First-principles data

- Ir3Co4Pt (space group P4mm): HSE06 mean density of states in a window of roughly ±0.2 eV centred on EF 0.491 states/eV per atom, near-EF spin polarization -43.85 %, largest on-site spin moment 2.418 Bohr magnetons
- YbNi2P2 (space group I4/mmm, no. 139), (100) slab, d_slab = 5.8 Å: r2SCAN (remark: doubtful) mean density of states in a window of roughly ±0.2 eV centred on EF 1.387 states/eV per atom